DFT results

With PET-OMAD-S+D3(BJ) (machine-learned potential), we obtain for Au<sub>3</sub>VSSe<sub>3</sub> (R3m) a lowest Γ-point phonon frequency excluding acoustic modes (imaginary reported as negative) of 28.28 cm⁻¹.